Simulation summary

formula, space group, system, functional, remark, result
monoclinic hafnium oxide, -, "S replacing O (S_O), oxygen site having 3 hafnium neighbours, mean distance 2.08 Å, excess of spin-up over spin-down worth 0 μB at charge +6 and 1 μB at charge +5, charge +6 relaxed to a metastable form", HISS, it has rearranged away from the named sites; the same atoms are lower as another defect; one charge is never the lowest (negative U); an unsure charge correction, ΔQ (+6/+5) 5.90 amu^½ Å; largest shift in atomic position between the relaxed +6 and +5 charge states 0.78 Å
α-quartz silica, P3₂21, "Ir interstitial defect (Irᵢ), total spin moment of 1 μB in the +2 charge state and 2 μB in the +1 charge state, with a metastable structure in the +1 charge state", HISS, -, ΔQ (+2/+1) 6.28 amu^½ Å; largest shift in atomic position between the relaxed +2 and +1 charge states 0.52 Å
β-Ga2O3, C2/m, "vacancy of O next to a vacancy of O, on the O site with 3 Ga neighbours at a mean 1.91 Å and the O site with 3 Ga neighbours at a mean 1.87 Å, net spin 0 μB at charge +2 and 1 μB at charge +1", DFT (r2SCAN), one charge is never the lowest (negative U), ΔQ (+2/+1) 5.29 amu^½ Å; largest shift in atomic position between the relaxed +2 and +1 charge states 0.56 Å
wurtzite gallium nitride, P6₃mc, "Mn replacing Ga complexed with a missing Ga atom (Mn_Ga–v_Ga), spin-polarized, total moment 1 μB at charge state +2 and 2 μB at charge state +1", hybrid DFT (HSE06), the spin is unsure; may be a broken-symmetry spin state, ΔQ (+2/+1) 1.98 amu^½ Å; largest shift in atomic position between the relaxed +2 and +1 charge states 0.19 Å
beta-silicon nitride, -, "P replacing Si (P_Si), total spin moment of 1 μB in the 0 charge state and 0 μB in the -1 charge state, with a metastable structure in the 0 charge state", DD-r²SCAN, one charge is never the lowest (negative U); it has rearranged away from the named sites, ΔQ (0/-1) 8.24 amu^½ Å; largest shift in atomic position between the relaxed 0 and -1 charge states 1.37 Å
diamond cubic silicon, Fd3̄m, "substitutional Se impurity complexed with an O interstitial defect (Se_Si–Oᵢ), spin-polarized, total moment 1 μB at charge state +1 and 0 μB at charge state 0", DFT (r2SCAN), -, ΔQ (+1/0) 0.42 amu^½ Å; largest shift in atomic position between the relaxed +1 and 0 charge states 0.03 Å
sinoite (disilicon dinitride oxide), -, "missing Si atom (v_Si), total spin moment of 0 μB in the -2 charge state and 1 μB in the -3 charge state, with a metastable structure in the -2 charge state", HISS, -, ΔQ (-2/-3) 7.06 amu^½ Å; largest shift in atomic position between the relaxed -2 and -3 charge states 0.88 Å
O vacancy near the a-HfO₂/monolayer-WS₂ interface, -, "interface 1, depth 6.1 Å into a-HfO₂, 3 hafnium neighbors", HSE06+D3(BJ), one site in one model; one charge is only metastable; includes a wider rearrangement of the stack; not converged with the cell's size; a lower structure may be missing; this method missed its lab check; includes rebonding, ΔQ (+2/0) 28.1 amu^½ Å
wurtzite zinc oxide, P6₃mc, "missing Zn atom (v_Zn), spin-polarized, total moment 3 μB at charge state +1 and 2 μB at charge state 0", hybrid DFT (HSE06), -, ΔQ (+1/0) 2.65 amu^½ Å; largest shift in atomic position between the relaxed +1 and 0 charge states 0.16 Å
sapphire (alumina), -, "Ru replacing Al (Ru_Al), spin-polarized, total moment 1 μB at charge state 0 and 0 μB at charge state -1", DFT (r2SCAN), -, ΔQ (0/-1) 1.03 amu^½ Å; largest shift in atomic position between the relaxed 0 and -1 charge states 0.07 Å
ZB gallium arsenide, -, "Si replacing Ga complexed with a missing As atom (Si_Ga–v_As), total spin moment of 0 μB in the +2 charge state and 1 μB in the +1 charge state, with a metastable structure in the +2 charge state", hybrid DFT (HSE06), one charge is never the lowest (negative U); the pair isn't bound at some charges, ΔQ (+2/+1) 12.30 amu^½ Å; largest shift in atomic position between the relaxed +2 and +1 charge states 0.90 Å
wurtzite aluminum nitride, P6₃mc, "N antisite on the Al site (N_Al), spin-polarized, total moment 1 μB at charge state +1 and 0 μB at charge state 0", hybrid DFT (HSE06), -, ΔQ (+1/0) 2.06 amu^½ Å; largest shift in atomic position between the relaxed +1 and 0 charge states 0.48 Å
IGZO (InGaZnO₄), P2/m, "W replacing Ga (W_Ga), cation-ordered structure, total magnetic moment 0 μB for q = +3 and 1 μB for q = +2", DD-r²SCAN, -, ΔQ (+3/+2) 2.42 amu^½ Å; largest shift in atomic position between the relaxed +3 and +2 charge states 0.08 Å
CuAu-I ordered In₀.₅Ga₀.₅As, P4̄m2, "missing Ga atom (v_Ga), spin-polarized, total moment 0 μB at charge state -1 and 1 μB at charge state -2", DD-r²SCAN, the spin is unsure; may be a broken-symmetry spin state, ΔQ (-1/-2) 6.59 amu^½ Å; largest shift in atomic position between the relaxed -1 and -2 charge states 0.32 Å
4H-silicon carbide, P6₃mc, "Re replacing Si (Re_Si), Si(k) site, total magnetization 2 μ_B (q = +1) and 1 μ_B (q = 0)", DFT (r2SCAN), -, ΔQ (+1/0) 1.37 amu^½ Å; largest shift in atomic position between the relaxed +1 and 0 charge states 0.09 Å
monoclinic zirconia, -, "Re replacing Zr (Re_Zr), spin-polarized, total moment 1 μB at charge state -2 and 0 μB at charge state -3", DFT (r2SCAN), one charge is never the lowest (negative U); the spin is unsure, ΔQ (-2/-3) 6.95 amu^½ Å; largest shift in atomic position between the relaxed -2 and -3 charge states 0.74 Å
cubic diamond (carbon), -, "substitutional F impurity (F_C), spin-polarized, total moment 1 μB at charge state +2 and 0 μB at charge state +1", DFT (r2SCAN), may be a broken-symmetry spin state; one charge would lose its carrier to a band, ΔQ (+2/+1) 2.20 amu^½ Å; largest shift in atomic position between the relaxed +2 and +1 charge states 0.49 Å
interstitial H atom in the vicinity of the a-HfO₂/a-InGaZn₄O₇ interface, -, "z = 3.4 Å into a-InGaZn₄O₇ (z = 0 at interface 1), nearest bonded atoms 1 O at q = +1 and 2 Zn at q = -1", hybrid DFT (HSE06), one site in one model; one charge is only metastable; the glass itself may hold the carrier; this method missed its lab check; includes rebonding, ΔQ (+1/-1) 15.8 amu^½ Å
diamond-cubic germanium, Fd3̄m, "substitutional Mn impurity (Mn_Ge), spin-polarized, total moment 3 μB at charge state 0 and 4 μB at charge state -1", DD-r²SCAN, may be a broken-symmetry spin state; depends on the cell's size, ΔQ (0/-1) 1.91 amu^½ Å; largest shift in atomic position between the relaxed 0 and -1 charge states 0.07 Å
"interstitial H near the SiO₂/Si₀.₇₅Ge₀.₂₅(110) interface, with the Si₀.₇₅Ge₀.₂₅ strained to Si", -, "0.1 Å into the Si0.75Ge0.25 from interface 2, bonded to 1 O at charge +1, bonded to 1 Si at charge -1", hybrid DFT (HSE06), one site in one model; its depth differs with its charge; this method missed its lab check; includes rebonding, ΔQ (+1/-1) 12.6 amu^½ Å
zinc blende Si₀.₅Ge₀.₅, F4̄3m, "Mn replacing Si (Mn_Si), ordered-alloy cell, N↑ − N↓ equivalent to 4 μB with defect charge -1 and 5 μB with defect charge -2", HISS, -, ΔQ (-1/-2) 1.67 amu^½ Å; largest shift in atomic position between the relaxed -1 and -2 charge states 0.06 Å
interstitial H near the Si₃N₄/Si(001) interface, -, "z = 4.3 Å into a-Si₃N₄ (z = 0 at interface 2), nearest bonded atoms 1 N at q = +1 and 1 Si at q = -1", hybrid DFT (HSE06), one site in one model; one charge is only metastable; this method missed its lab check; includes rebonding, ΔQ (+1/0) 5.9 amu^½ Å
"near-interface V_N, Si₃N₄ on the polar faces of Al₀.₂₅Ga₀.₇₅N", -, "0.8 Å inside Al₀.₂₅Ga₀.₇₅N from its N-polar (0001̄) interface with Si₃N₄ (interface 2), bonded to 3 Ga and 1 Si", hybrid DFT (HSE06), one site in one model; this method missed its lab check; includes rebonding, ΔQ (+3/+1) 6.8 amu^½ Å
interstitial H near the SiO₂/Si(111) interface, -, "z = 5.3 Å into a-SiO₂ (z = 0 at interface 2), nearest bonded atoms 1 O at q = +1 and 1 Si at q = -1", hybrid DFT (HSE06), one site in one model; a metastable level; this method missed its lab check; includes rebonding, ΔQ (0/-1) 7.9 amu^½ Å